Simulation summary

Within PBE-1/2 on C 2p and O 2p, rhombohedral COTm2 (space group R-3m) (shells: C 2p O 2p) (remark: 4f levels left out) is found to have an excess of the least direct gap over the band gap in PBE-1/2 on C 2p and O 2p of 0.16 eV.